Calculated properties

indium telluride (In3Te4) (R-3m, #166), Pb substitutional on In (site 1 of 2), 1 out of 12
functional: TM
density of states within about 0.4 eV of the Fermi energy: 0.228 states/eV per atom

calcium iron iridium oxide (Ca2FeIrO6) (C2/m, #12)
functional: HSE06
remark: not the ground state
density of states within about 0.4 eV of the Fermi energy: 0.061 states/eV per atom
near-EF spin polarization: -40.12 %
maximum local spin moment: 4.112 μ_B

intermetallic ScTi2Ru3 (P4/mmm, #123), Pt substitutional on Ru (next to 6 Ru and 8 Ti), 1 out of 12
functional: PBEsol
density of states within about 0.4 eV of the Fermi energy: 0.323 states/eV per atom

intermetallic PdAu3Al (C2/m, #12), neutral vacant Pd site, supercell size: 30 atoms
functional: r2SCAN
density of states within about 0.4 eV of the Fermi energy: 0.298 states/eV per atom

intermetallic Ta2Ru3Co3 (P-4m2, #115), Pt substitutional on Co (next to 4 Co, 4 Ru and 4 Ta), 1 out of 12
functional: HSE06
density of states within about 0.4 eV of the Fermi energy: 0.578 states/eV per atom

A15 AuV3 (Pm-3n, #223), Co substitutional on Au, 1 out of 8
functional: r2SCAN+rVV10
density of states within about 0.4 eV of the Fermi energy: 1.299 states/eV per atom

Mn2Ge (P63/mmc), Ga substituting for Mn (11-fold site), 1 in 24
functional: PBEsol
density of states within about 0.4 eV of the Fermi energy: 0.900 states/eV per atom
near-EF spin polarization: -12.72 %
total spin magnetic moment of the cell: 46.32 μ_B
maximum local spin moment: 2.226 μ_B

intermetallic SrCa8Mg4 (I4/mmm, #139), Ba substitutional on Ca (12-fold site), 6.25% Ba substitution
functional: r2SCAN
density of states within about 0.4 eV of the Fermi energy: 0.947 states/eV per atom

intermetallic MgIr3 (I4/mmm, #139)
functional: HSEsol
density of states within about 0.4 eV of the Fermi energy: 0.504 states/eV per atom

niobium iron phosphide (Nb4FeP) (P4/mcc, #124), Mo substitutional on Nb, 1 out of 16
functional: r2SCAN+SOC
density of states within about 0.4 eV of the Fermi energy: 0.867 states/eV per atom

A15 CoV3, W substitutional on vanadium, 1 out of 24
functional: AM05
density of states within about 0.4 eV of the Fermi energy: 1.113 states/eV per atom

TiNbGaC (P63mc), Al substituting for Ga, 25% Al
functional: PBEsol
density of states within about 0.4 eV of the Fermi energy: 0.337 states/eV per atom

intermetallic WMo14Al (P4/mmm, #123), neutral vacant Mo site (site 2 of 5), supercell size: 32 atoms
functional: PBEsol
density of states within about 0.4 eV of the Fermi energy: 0.680 states/eV per atom

Sr3CaZr4N8 (C2/m)
functional: r2SCAN-L
density of states within about 0.4 eV of the Fermi energy: 0.182 states/eV per atom

O2V(R), Cd substitutional on vanadium, 1 out of 8
functional: r2SCAN
remark: doubtful: the average over energy may be far from the value at the Fermi level itself, and can even change the other way
density of states within about 0.4 eV of the Fermi energy: 0.232 states/eV per atom

Ge2RhSiSr (I4mm, #107), neutral vacant Si site, supercell size: 45 atoms
functional: PBEsol
density of states within about 0.4 eV of the Fermi energy: 0.383 states/eV per atom